Simulation summary

Formula, Space group, Case, Functional, Remark, Electron affinity E_ea calculated with a semilocal XC functional [eV], IE (semilocal DFT) [eV], experiment
K2LiAlP2, Ibam, (010) surface, r2SCAN+rVV10, -, -0.41, 1.87, -
NbInO3(0001) surface, R-3, -, r2SCAN+rVV10, -, 3.52, 4.21, -
Bi4SiTe7(0001) surface, P-3m1, -, r2SCAN+rVV10, -, 4.28, 5.05, -
Bi2O2Se(0 0 1) surface, I4/mmm, -, r2SCAN+rVV10, about 1.2 eV less on a face of like energy, 4.83, 5.65, "Bi2O2Se (I4/mmm): ionisation energy = 5.1 eV (n-type, valence band level)"
CsSb4O6I(0001) surface, P6/mmm, -, r2SCAN+rVV10, about 1.0 eV less on a face of like energy, 3.16, 5.93, -
yavapaiite-type BaHfP2O8(1 1 -2) surface, -, -, r2SCAN+rVV10, -, 2.34, 7.99, -
Al2InAg3Te6(1 1 0) surface, I-4, -, r2SCAN+rVV10, -, 3.91, 5.32, -
Cs2AgScCl6, Fm-3m, (111) surface, r2SCAN+rVV10, about 0.8 eV less on a face of like energy, 2.69, 6.27, -